Computed values

DFT (r2SCAN) run on Pb6STe5 [C2/m], +2% biaxial strain in the (010) plane finished: electron effective mass = 0.16 m0
rVV10 run on urea phase IV (CH₄N₂O), pressurized to 0.5 GPa finished: electron effective mass = 0.93 m0
DFT (r2SCAN) run on LiTaS₃ [Pnma, No. 62], +3% biaxial strain parallel to (010) finished: electron effective mass = 0.92 m0
DFT (r2SCAN) run on Y₃O₄At [P4/mmm, No. 123] finished: electron effective mass = 0.77 m0
revTPSS run on BaSnScNbO₆ [R3m, No. 160] finished: electron effective mass = 0.93 m0
r2SCAN+D4 run on Al2GaPAs2 [Imm2], +6.75% shear strain between [100] and [001] (remark: doubtful: the differences between the cells may be largely numerical noise or rounding) finished: electron effective mass = 0.33 m0
DFT-PBEsol run on LuAgS₂ [I4₁md, No. 109], pressurized to 1.5 GPa finished: electron effective mass = 0.24 m0
vdW-DF3-opt2 run on CdZn₅S₅Se [P3m1, No. 156] finished: electron effective mass = 0.14 m0
GLLB-SC run on B-vanadium pentoxide [C2/c, No. 15] finished: electron effective mass = 1.60 m0
mTASK run on GaB₄As₃PSb [P1, No. 1], pressurized to 12 GPa (remark: doubtful) finished: electron effective mass = 0.28 m0
r2SCAN+rVV10 run on CF₂OS [P2₁/c, No. 14], -2.25% biaxial strain parallel to (010) finished: electron effective mass = 3.15 m0
rev-vdW-DF2 run on carbon tetrachloride (CCl₄) [Cmc2₁, No. 36] finished: electron effective mass = 2.36 m0